Computed values

The point defect Rh_{Al} in sapphire (Al2O3) (charge +1, spin 1/2, about C1 symmetry, nucleus: O with 3 Al at 1.89 to 2.05 Å and 1 Rh at 1.98 Å, 1.98 Å from the atom with the most spin, mean of 2 alike) was studied in r²SCAN on HSE06 geometries, where its nuclear quadrupole coupling constant of ¹⁷O equals -4.12 MHz and its spin density integrated over the atom's Voronoi cell equals 0.023 electrons.